CsHgBrICl [P2_1/m, monoclinic]; PBEsol+D3 (remark: doubtful: it includes the strain energy of another functional's geometry); mixing enthalpy with respect to P21/m CsHgBrI2 and P21/m CsHgBrCl2: -12.31 meV per atom